formula & system & theory & remark & infrared intensity (per cell, field normal to the surface) [km/mol] \\
\hline
α-cristobalite SiO2(101) surface with 4.9 single silanol groups per nm² & band of the O-H stretch of weakly hydrogen-bonded OH bonded to Si (the highest in wavenumber of 3 such; one mode per cell) at the reacting site after the step Hf-O-H* + TiCl4 → Hf-O-TiCl3* + HCl (earlier: HfCl4 binds at O-H and loses Cl as HCl, then H2O replaces the grafted group's Cl with OH, releasing HCl (three times)), 1.6 nm² per periodic cell & r2SCAN+rVV10 & not checked against measurements; the product may have lower forms & 14 \\